W3MoCu2Co10 (P4/mmm, tetragonal)
functional: r²SCAN
magnetic moment: 0.30 μB/atom

Fe4Pt3Pd (C2/m)
functional: HSE
magnetic moment: 1.82 μB/atom

BaMnAs (P4/nmm), on the lattice of BaMnP
functional: MS2
magnetic moment: 0.63 μB/atom

diiron silicide (Fe2Si) (P-62m, hexagonal), P = 1.5 GPa
functional: GGA-PBEsol
magnetic moment: 1.16 μB/atom